[r2SCAN on HSE06 geometries] baddeleyite-type hafnia, pair made of an Y-for-Hf substitution and a Zr-for-Hf substitution, charge 0, spin 1/2, about C1 symmetry, nucleus: Hf with 7 O at 2.04 to 2.21 Å, 2.14 Å from the atom with the most spin (remark: the isotropic part lacks core polarization): isotropic hyperfine coupling constant of ¹⁷⁷Hf = -16.7 MHz, ¹⁷⁷Hf anisotropic hyperfine parameter b (A∥ = a + 2b) = -0.65 MHz